Relaxed structures from a DFT study of Bi on P's site at the P core of the 30° Shockley partial in InP (F-43m)

They can include metastable forms and reference structures, such as a clean host or a free molecule. Learned potentials proposed many of the starting structures, and made any amorphous part.

The defect in the dipole's cell (BiIn288P287), relaxed in r2SCAN:
576
Lattice="22.3452 -20.4671 0.9988 21.172 20.4671 -0.9253 0 0 16.707" pbc="T T T"
P 13.008 9.786 -0.401
P 27.521 9.779 -0.251
In 15.434 10.629 -0.281
In 29.919 10.645 -0.342
P 15.461 13.197 -0.262
P 17.908 6.39 -0.228
P 25.152 6.374 -0.188
In 20.322 7.23 -0.189
In 27.55 7.233 -0.24
P 20.292 9.786 -0.208
In 22.704 10.635 -0.199
P 22.704 13.189 -0.162
In 17.888 14.037 -0.18
In 25.114 14.048 -0.191
In 25.218 3.823 -0.118
P 17.947 16.597 -0.094
P 25.141 16.599 -0.102
In 20.374 17.466 -0.063
In 22.972 0.415 0.021
In 13.532 -3.033 0.269
In 27.979 -3.004 0.261
P 30.525 -7.243 0.405
In 11.195 -6.582 0.439
P 32.975 -3.768 0.406
In 32.945 -6.358 0.5
P 11.217 -4.08 0.45
P 8.747 -7.29 0.627
In 6.373 -2.987 0.784
In 35.416 -2.938 0.837
P 6.396 -0.426 0.977
In 4.051 0.444 0.994
P 42.886 -0.44 1.084
In 40.509 0.432 1.137
P 35.582 -0.388 1.216
P 4.401 2.989 1.263
In 6.862 3.81 1.36
P 6.922 6.378 1.446
In 35.926 3.901 1.511
P 35.976 6.441 1.552
In 9.364 7.183 1.628
P 11.958 2.983 1.733
P 33.521 3.129 1.699
In 31.141 7.301 1.72
P 31.138 9.832 1.734
In 11.794 10.652 1.671
In 14.358 3.872 1.846
P 14.272 6.422 1.766
P 28.765 6.388 1.842
P 16.665 9.803 1.818
In 26.31 10.619 1.847
Bi 9.985 -0.58 1.9
In 28.814 3.837 1.925
P 21.536 6.378 1.907
In 16.693 7.247 1.851
In 23.941 7.223 1.902
P 23.904 9.773 1.887
In 19.085 10.639 1.879
P 19.093 13.196 1.911
P 26.29 13.162 1.884
In 21.51 14.048 1.934
P 31.256 -0.465 2.035
P 19.209 2.979 1.952
P 26.428 2.965 1.976
In 21.61 3.825 1.976
P 21.551 16.604 2.02
In 23.967 17.475 2.003
P 17.025 -0.429 2.121
P 24.175 -0.448 2.128
In 19.403 0.429 2.109
In 26.56 0.414 2.115
In 12.552 0.515 2.131
P 19.513 -17.481 2.284
In 21.931 -16.616 2.25
P 22.002 -14.058 2.334
P 19.585 -7.235 2.348
In 21.994 -6.393 2.338
P 14.745 -3.865 2.349
P 21.929 -3.838 2.26
In 17.125 -2.981 2.267
In 24.336 -3 2.279
In 33.494 0.664 2.329
In 17.209 -13.18 2.39
In 24.425 -13.213 2.352
P 24.443 -10.653 2.376
P 17.204 -10.632 2.416
In 19.614 -9.787 2.37
In 26.868 -9.822 2.436
P 26.853 -7.259 2.395
In 14.769 -6.413 2.413
P 29.224 -3.854 2.374
In 31.637 -2.975 2.42
In 12.396 -9.853 2.536
P 12.393 -7.327 2.544
In 29.272 -6.417 2.472
P 31.728 -10.7 2.57
P 34.162 -7.232 2.612
In 9.986 -3.34 2.555
In 7.522 -6.467 2.736
In 36.595 -6.412 2.818
P 7.528 -3.936 2.826
P 36.653 -3.845 2.901
In 39.102 -3.015 3.004
P 2.902 -0.433 3.086
In 0.536 0.437 3.135
In 7.575 0.45 3.14
P 39.341 -0.462 3.216
In 36.964 0.382 3.295
P 8.105 2.957 3.459
P 37.096 2.958 3.552
P 10.585 6.291 3.733
In 34.782 7.285 3.659
In 10.607 3.686 3.78
In 32.379 3.998 3.821
P 32.354 6.518 3.803
In 12.997 7.201 3.839
P 13.007 9.781 3.777
In 29.927 10.658 3.84
In 27.557 7.241 3.934
P 27.528 9.787 3.927
In 15.432 10.626 3.899
P 15.458 13.194 3.915
P 15.575 2.981 3.965
P 30.045 2.968 3.989
In 17.982 3.833 4.026
P 17.909 6.391 3.951
P 25.158 6.378 3.991
In 20.322 7.231 3.991
P 20.293 9.787 3.97
In 22.706 10.637 3.979
P 22.708 13.191 4.014
In 17.884 14.034 4.003
In 25.119 14.052 3.985
P 22.827 2.97 4.077
In 25.221 3.825 4.059
P 17.942 16.594 4.095
P 25.157 16.601 4.064
In 20.367 17.463 4.123
P 27.746 -0.458 4.229
P 20.596 -0.432 4.218
In 15.839 0.433 4.21
In 22.984 0.419 4.213
In 30.125 0.394 4.168
P 23.119 -17.474 4.333
In 20.72 -2.984 4.345
P 13.479 -0.44 4.293
In 18.318 -16.618 4.383
In 25.554 -16.619 4.357
P 25.629 -14.059 4.442
In 20.805 -13.203 4.429
P 23.209 -7.244 4.435
In 18.379 -6.384 4.438
P 25.563 -3.852 4.386
P 18.323 -3.832 4.368
In 13.518 -3.002 4.412
In 27.975 -3.006 4.435
P 18.393 -14.06 4.464
In 28.067 -13.241 4.536
P 28.093 -10.668 4.534
P 20.815 -10.645 4.457
In 16.005 -9.784 4.516
In 23.231 -9.802 4.461
P 15.978 -7.238 4.504
In 25.626 -6.411 4.471
P 13.608 -10.65 4.619
In 30.519 -9.82 4.639
P 30.531 -7.239 4.576
In 11.184 -6.495 4.642
P 32.984 -3.742 4.556
In 32.946 -6.336 4.668
P 11.185 -3.977 4.663
P 8.754 -7.274 4.804
In 6.395 -2.977 4.942
In 35.452 -2.989 4.998
In 33.594 0.658 5.141
P 6.476 -0.44 5.225
In 4.123 0.424 5.187
P 42.869 -0.444 5.289
In 40.498 0.43 5.338
P 35.833 -0.479 5.43
P 4.418 2.981 5.437
In 6.89 3.773 5.563
P 6.931 6.353 5.632
In 35.963 3.913 5.652
P 35.991 6.45 5.728
P 9.809 -0.602 5.818
In 9.367 7.179 5.796
In 11.792 10.654 5.844
P 11.891 2.898 5.918
P 33.579 3.105 5.874
P 14.248 6.369 5.941
In 31.143 7.311 5.906
P 31.14 9.842 5.921
In 14.292 3.8 6.021
P 28.768 6.393 6.017
In 16.666 7.221 6.025
P 16.656 9.784 5.996
In 26.321 10.643 6.021
P 19.207 2.982 6.133
In 28.819 3.841 6.05
P 21.54 6.383 6.085
In 23.945 7.233 6.076
P 23.915 9.785 6.064
In 19.076 10.628 6.056
P 19.093 13.187 6.089
P 26.318 13.19 6.057
In 21.51 14.044 6.109
P 31.495 -0.381 6.248
P 26.434 2.969 6.153
In 21.609 3.829 6.153
P 21.559 16.6 6.197
In 23.978 17.472 6.17
P 17.012 -0.428 6.318
P 24.18 -0.444 6.324
In 12.071 0.339 6.308
In 19.391 0.432 6.296
In 26.565 0.419 6.306
In 21.929 -16.613 6.427
P 21.933 -3.836 6.448
In 17.103 -2.981 6.448
P 19.511 -17.48 6.456
P 22.005 -14.055 6.51
In 24.427 -13.206 6.529
P 19.587 -7.23 6.532
In 21.997 -6.391 6.519
P 14.713 -3.835 6.522
P 29.26 -3.827 6.539
In 24.341 -2.996 6.46
In 17.222 -13.173 6.563
P 17.211 -10.626 6.599
P 24.449 -10.645 6.551
In 19.62 -9.782 6.55
In 26.875 -9.812 6.608
P 26.868 -7.246 6.568
In 14.761 -6.383 6.591
In 29.289 -6.397 6.641
In 31.672 -2.923 6.576
P 31.728 -10.702 6.743
In 12.389 -9.821 6.716
P 12.383 -7.292 6.728
In 9.943 -2.958 6.7
P 34.16 -7.23 6.781
In 7.55 -6.407 6.907
In 36.598 -6.43 7.004
P 7.562 -3.876 6.998
P 36.657 -3.866 7.091
In 39.099 -3.012 7.192
P 2.909 -0.437 7.254
In 0.547 0.44 7.315
P 39.342 -0.458 7.438
In 8.022 0.313 7.356
In 36.991 0.461 7.491
P 8.148 2.904 7.65
P 37.12 3.005 7.724
In 34.782 7.299 7.824
In 10.594 3.723 7.945
In 32.361 3.945 7.937
P 10.591 6.315 7.909
P 32.37 6.477 7.973
In 13.004 7.205 8.009
P 13.011 9.785 7.95
In 29.924 10.675 8.016
P 15.55 2.977 8.139
P 17.899 6.385 8.126
In 27.553 7.246 8.104
P 20.292 9.785 8.147
P 27.528 9.794 8.102
In 15.436 10.622 8.078
P 15.465 13.19 8.1
P 30.019 3.005 8.16
In 17.958 3.826 8.199
In 25.218 3.831 8.228
P 25.156 6.382 8.168
In 20.313 7.228 8.165
In 22.705 10.638 8.153
P 22.713 13.193 8.19
In 17.891 14.034 8.181
In 25.125 14.056 8.155
P 25.16 16.606 8.24
In 30.192 0.462 8.276
P 22.824 2.971 8.254
P 17.954 16.595 8.274
In 20.384 17.463 8.302
P 13.355 -0.435 8.413
P 20.574 -0.43 8.407
P 27.824 -0.444 8.39
In 15.727 0.424 8.353
In 22.967 0.42 8.396
P 23.123 -17.472 8.507
In 25.561 -16.619 8.521
In 20.708 -2.983 8.523
In 18.356 -16.603 8.563
P 25.632 -14.058 8.615
P 18.405 -14.05 8.64
In 20.818 -13.197 8.606
P 20.827 -10.641 8.633
In 23.242 -9.797 8.638
P 23.223 -7.239 8.61
In 18.371 -6.38 8.619
In 25.64 -6.402 8.643
P 18.306 -3.828 8.55
P 25.587 -3.841 8.56
In 13.477 -2.98 8.598
In 28.003 -2.999 8.599
In 28.068 -13.235 8.702
P 28.092 -10.663 8.707
In 15.999 -9.773 8.69
P 15.966 -7.225 8.683
P 32.965 -3.76 8.729
P 13.596 -10.63 8.8
In 30.519 -9.823 8.812
P 30.527 -7.241 8.751
In 11.152 -6.406 8.793
In 32.944 -6.356 8.843
P 11.114 -3.88 8.777
P 8.749 -7.258 8.978
In 6.394 -2.967 9.106
In 35.414 -3.026 9.162
P 6.511 -0.42 9.301
In 4.154 0.439 9.322
P 35.714 -0.46 9.533
P 42.9 -0.445 9.483
In 40.529 0.433 9.534
P 4.423 2.991 9.607
In 6.895 3.783 9.703
In 35.996 3.931 9.824
P 6.932 6.361 9.796
In 33.553 0.676 9.936
P 35.99 6.458 9.893
P 33.573 3.155 10.05
In 9.367 7.185 9.972
In 11.795 10.649 10.021
P 9.788 -0.561 10.127
P 11.885 2.919 10.087
P 14.248 6.376 10.118
In 31.154 7.304 10.068
P 31.141 9.841 10.09
In 14.285 3.809 10.199
In 28.801 3.862 10.234
P 28.769 6.408 10.192
In 16.668 7.221 10.204
P 16.658 9.784 10.176
P 23.91 9.783 10.239
In 19.078 10.629 10.233
In 26.316 10.642 10.196
P 26.311 13.189 10.233
P 19.187 2.976 10.305
P 26.43 2.971 10.323
In 21.593 3.822 10.326
P 21.53 6.377 10.26
In 23.935 7.231 10.251
P 19.099 13.19 10.268
In 21.518 14.047 10.286
In 23.996 17.478 10.349
P 21.575 16.604 10.378
P 16.916 -0.423 10.481
P 24.209 -0.443 10.48
P 31.392 -0.436 10.451
In 12.066 0.366 10.487
In 19.317 0.423 10.463
In 26.597 0.422 10.458
P 19.526 -17.477 10.642
In 21.945 -16.614 10.608
P 21.942 -3.836 10.614
In 17.072 -2.974 10.624
In 24.35 -2.996 10.63
P 22.01 -14.056 10.69
In 17.228 -13.17 10.735
In 24.432 -13.209 10.706
P 24.452 -10.647 10.73
In 19.625 -9.783 10.722
P 19.595 -7.232 10.7
P 26.866 -7.245 10.746
In 22.004 -6.39 10.691
P 14.677 -3.824 10.705
P 29.254 -3.834 10.722
P 17.214 -10.625 10.765
In 26.875 -9.811 10.784
In 14.742 -6.373 10.769
In 29.288 -6.407 10.821
In 31.68 -2.998 10.78
P 31.728 -10.697 10.921
In 12.372 -9.769 10.887
P 12.34 -7.223 10.897
In 9.918 -2.948 10.871
P 34.16 -7.233 10.96
In 7.541 -6.412 11.079
In 36.594 -6.422 11.178
P 7.552 -3.882 11.165
P 36.642 -3.848 11.263
In 39.092 -3.018 11.361
P 2.983 -0.429 11.43
In 7.87 0.393 11.41
In 0.599 0.433 11.502
P 39.277 -0.454 11.587
In 36.93 0.476 11.654
P 8.114 2.942 11.819
P 37.106 3.014 11.907
In 34.786 7.288 11.994
In 10.577 3.721 12.105
P 10.586 6.313 12.089
P 32.369 6.478 12.147
P 13.009 9.782 12.13
In 32.328 3.955 12.156
In 13.002 7.201 12.188
In 29.928 10.675 12.188
P 15.537 2.97 12.318
P 29.996 3.005 12.339
P 17.895 6.376 12.305
P 25.154 6.384 12.339
In 20.31 7.223 12.343
In 27.549 7.254 12.281
P 20.291 9.781 12.324
P 27.528 9.801 12.277
In 15.433 10.628 12.254
In 22.704 10.636 12.331
P 15.457 13.199 12.277
In 25.128 14.055 12.335
P 22.82 2.97 12.42
In 17.953 3.816 12.379
In 25.211 3.833 12.4
P 22.716 13.192 12.368
In 17.887 14.037 12.355
P 17.943 16.6 12.448
P 25.172 16.609 12.424
P 20.585 -0.437 12.533
In 22.972 0.418 12.539
In 30.145 0.472 12.514
In 20.375 17.464 12.472
P 27.795 -0.454 12.571
In 15.667 0.417 12.556
P 23.136 -17.475 12.69
In 18.355 -16.602 12.74
In 25.571 -16.623 12.698
P 18.31 -3.836 12.703
P 25.582 -3.845 12.737
In 20.71 -2.988 12.687
P 13.257 -0.434 12.653
P 25.634 -14.061 12.794
P 18.398 -14.049 12.817
In 20.814 -13.198 12.782
P 20.823 -10.642 12.81
In 23.239 -9.799 12.814
P 15.971 -7.236 12.838
P 23.219 -7.241 12.787
In 18.375 -6.386 12.782
In 25.636 -6.406 12.822
In 13.462 -2.98 12.798
In 27.997 -3.009 12.787
In 28.068 -13.232 12.87
P 28.091 -10.661 12.882
P 13.601 -10.645 12.936
In 16.003 -9.782 12.858
P 30.524 -7.241 12.932
P 32.966 -3.771 12.929
In 30.518 -9.823 12.991
In 11.124 -6.36 12.993
In 32.945 -6.368 13.027
P 11.062 -3.802 13.007
P 8.738 -7.253 13.157
In 6.418 -3.001 13.288
In 35.414 -3.013 13.352
P 6.61 -0.443 13.476
In 4.218 0.435 13.517
P 42.858 -0.44 13.624
P 35.68 -0.444 13.718
In 40.478 0.436 13.692
P 4.432 2.989 13.79
In 6.884 3.821 13.882
In 35.983 3.93 14.024
P 6.929 6.386 13.974
P 35.98 6.459 14.075
In 33.527 0.679 14.242
P 33.558 3.16 14.245
In 9.369 7.191 14.152
In 31.143 7.298 14.247
In 11.796 10.653 14.199
P 11.856 2.899 14.268
P 14.239 6.36 14.299
P 16.653 9.778 14.349
P 31.138 9.831 14.258
In 14.282 3.79 14.383
In 28.782 3.861 14.429
P 21.537 6.379 14.435
P 28.759 6.404 14.364
In 16.661 7.214 14.381
In 23.942 7.229 14.429
P 23.91 9.78 14.417
In 19.074 10.625 14.408
In 26.315 10.634 14.377
P 19.094 13.186 14.439
P 26.305 13.182 14.418
P 19.206 2.977 14.477
P 26.412 2.967 14.495
In 21.608 3.825 14.502
In 21.512 14.043 14.46
P 21.564 16.601 14.547
In 23.982 17.474 14.525
P 31.359 -0.45 14.637
P 17.009 -0.438 14.591
P 24.168 -0.45 14.644
In 19.388 0.425 14.607
In 26.548 0.417 14.63
P 19.513 -17.478 14.82
In 21.936 -16.615 14.781
P 21.932 -3.84 14.786
In 17.097 -2.988 14.786
In 24.339 -3.001 14.806
In 12.094 0.387 14.804
P 22.004 -14.057 14.865
In 17.221 -13.173 14.917
In 24.427 -13.209 14.88
P 17.208 -10.628 14.942
P 24.447 -10.648 14.906
In 19.618 -9.785 14.899
P 19.586 -7.234 14.874
P 26.862 -7.249 14.924
In 14.761 -6.402 14.932
In 21.996 -6.394 14.867
P 14.708 -3.854 14.86
P 29.244 -3.839 14.908
In 12.387 -9.834 15.033
In 26.872 -9.815 14.961
P 12.376 -7.302 15.01
In 29.283 -6.411 15.005
In 31.672 -3.008 14.98
P 31.729 -10.693 15.099
P 34.161 -7.232 15.142
In 9.934 -3.1 15.215
In 7.537 -6.435 15.272
In 36.591 -6.406 15.358
P 7.528 -3.897 15.377
P 36.631 -3.833 15.454
In 39.083 -3.008 15.538
P 2.939 -0.431 15.561
In 0.563 0.437 15.636
In 7.674 0.431 15.648
P 39.256 -0.445 15.762
P 9.958 -0.628 15.888
In 36.89 0.464 15.891
P 8.099 2.958 15.991
P 37.092 3.011 16.1
In 34.775 7.281 16.187
In 10.586 3.721 16.304
P 10.583 6.312 16.269
P 32.354 6.482 16.321
In 32.32 3.955 16.366
In 13.001 7.207 16.365
P 15.576 2.977 16.491
P 29.982 2.999 16.509
In 17.983 3.834 16.549
P 22.824 2.966 16.603
P 13.554 -0.475 16.744
P 27.739 -0.457 16.729
P 20.581 -0.434 16.723
In 15.89 0.432 16.69
In 30.093 0.46 16.682
P 23.125 -17.476 16.861
In 18.335 -16.606 16.921
In 25.558 -16.62 16.875
P 25.567 -3.852 16.913
P 18.315 -3.836 16.881
In 20.714 -2.986 16.864
P 18.393 -14.051 16.996
P 25.629 -14.06 16.968
In 20.808 -13.201 16.96
P 20.817 -10.644 16.986
In 15.998 -9.791 17.039
In 23.234 -9.802 16.991
P 15.971 -7.244 17.019
P 23.211 -7.245 16.963
In 18.373 -6.388 16.962
In 25.628 -6.411 17.001
In 28.062 -13.228 17.054
P 28.089 -10.66 17.062
P 13.594 -10.649 17.123
In 30.518 -9.823 17.17
